Q: What does DFT-r2SCAN give for WBC in P2/m (1 + 1 superlattice)?
A: The average distance from B to its 3 nearest neighbors is 1.725 Å and the average distance from C to its 3 nearest neighbors is 1.668 Å.